First-principles data

When GeH3Cl (Cmc21) is calculated with PET-OMAD-S+D3(BJ) (machine-learned potential), the volume is 13.9 Å³/atom. We ran PBEsol on Ta3VC2P2 (P-3m1, #164) and found that its density of states within about 0.4 eV of the Fermi level is 0.371 states/eV per atom.